Simulation summary

Ni_Al (site 2 of 3) in Al5GaP6 [R3] (on 1 of 20 sublattice sites) was studied in r²SCAN+rVV10, where its total spin magnetic moment of the cell equals 3 Bohr magnetons and its maximum site-projected spin moment equals 1.308 Bohr magnetons. Pt2Ag6Mn [Immm] was studied in r2SCAN meta-GGA (remark: doubtful: it includes the strain energy of another functional's geometry), where its ΔE_mix vs. I4/mmm MnPt8 and I4/mmm MnAg8 equals -15.12 meV atom⁻¹. In2CdAlAg4La2 [P4mm] was studied in HSE06 hybrid DFT (remark: doubtful: it includes the strain energy of another functional's geometry), where its E_f equals -0.3 eV per atom. Ti2Zr2Hf3N7 (100) [C2/m] (9.8 Å slab) was studied in DFT (PBEsol), where its γ_surf equals 2.2 J/m2. Within HSE06+D3, a sheet of Y2O2BrI [P4mm] (1 layer) is found to have a cleaving energy of 0.2 J/m2. Within HSE06 hybrid DFT, Cd_Pd (site 2 of 2) in Pd3NaGe2 [Imma] (on 1 of 18 sublattice sites) is found to have a DOS near EF (about ±0.4 eV) of 0.190 states/eV per atom. Within PET-OMat-S (machine-learned potential), Cd_Ni in dinickel boride [I4/mcm] (on 1 of 16 sublattice sites) is found to have a ΔE_sub of 2.3 eV. Within r²SCAN+D4, S_O in lutetium(III) oxide [R-3c] (on 1 of 18 sublattice sites) is found to have a ΔE_sub of 3.4 eV. NbWMo2Se8 [Cm] was studied in r²SCAN+rVV10, where its lattice parameter a equals 26.57 Å, its unit-cell edge length b equals 3.348 Å and its c-axis length equals 5.798 Å. A (110) film of NbRh2Al3 (about 8 Å thick (on the ordered crystal's own axes)) was studied in AM05, where its DOS near EF (about ±0.2 eV) equals 0.633 states/eV per atom. LiCs2Sb (010) [Cmcm] (21.8 Å slab) was studied in HSE06 hybrid DFT, where its γ_surf equals 0.4 J/m2. Within r²SCAN+rVV10, Mn2V6Ti (100) [C2/m] (17.6 Å slab) is found to have a workfunction of 4.2 eV. Nb2Ta2Li3CsS12 [C2/m] was studied in TM (remark: doubtful: the gap is so narrow that the bands may be crossed or inverted), where its calculated band-gap energy equals 0.1 eV. Within HSE06 hybrid DFT, Be4SeO7 [R3] (remark: doubtful: the cell and its end members may not have kept one structure) is found to have a ΔE_mix vs. Pa-3 BeO2 and Pa-3 BeSe2 of 109.3 meV atom⁻¹. HgK2Cl4 (001) [C2/m] (13.8 Å slab) was studied in HSEsol, where its calculated band-gap energy equals 4.0 eV. Within SevenNet-0 (machine-learned potential), GaNbO4 [P2/c] is found to have an E_f of -2.3 eV per atom. Within r2SCAN meta-GGA, V_Pt⁰ (site 1 of 4) in ZnPt9Sc2 [P4/mmm] (24-atom cell, chemical potentials of the pure elements) is found to have a formation energy E_f of 1.7 eV. Al2Ru3Ti [P-3m1] was studied in DFT (PBEsol), where its E_f equals -0.7 eV per atom. NiCoCa2N2 [P4_2/mnm] was studied in r2SCAN meta-GGA, where its lattice parameter a equals 5.002 Å and its c-axis length equals 7.047 Å. The (100) surface of BaBF5 [Pmn21] (7.4 Å film) was studied in DFT (PBEsol), where its CBM depth below vacuum equals 1.6 eV. Cu8Fe (100) [I4/mmm] (7.6 Å slab) was studied in optB88-vdW (remark: not the ground state; doubtful: it includes the strain energy of another functional's geometry), where its γ_surf equals 2.1 J/m2. Within MACE-MPA-0 (machine-learned potential), Al_Co⁰ (8-fold site) in Al2Co3Ir2Ti [P-4m2] (32-atom cell, chemical potentials of the pure elements) is found to have a formation energy E_f of -1.8 eV. GaMg (11-20) [P-6m2] (9.5 Å slab) was studied in HSE12, where its calculated band-gap energy equals 0.0 eV. HgMgSe2 (010) [Cm] (8.6 Å slab) was studied in HSE03, where its IP equals 6.3 eV.